We ran r2SCAN meta-GGA on Zn-for-Ni substitution in amorphous Ni₆₀Nb₄₀ (mean value over the sites sampled) (remark: this method missed its lab check; a learned potential made the glass; only 2 sites gave a value; sites were chosen for an easy hop of the host's atom) and found that its activation energy of the vacancy hop relative to that of Ni itself (difference in barriers minus vacancy binding) is -0.31 eV.